DFT results

## tetragonal La<sub>2</sub>Ni<sub>4</sub>CuGe<sub>3</sub> (112) surface (P-4m2)
RPBE results
E<sub>ads</sub> of CO (RPBE): -1.40 eV